Calculations on PtTe5 (P2/m) (+3.38% shear strain between [010] and [100]) with r2SCAN+SOC yield an electronic DOS in a window of about ±0.2 eV centered on the Fermi energy of 0.235 states/eV per atom, a ΔE vs. the undeformed cell of 3.535 meV per atom and a shearing stress (τ) of 1.101 GPa.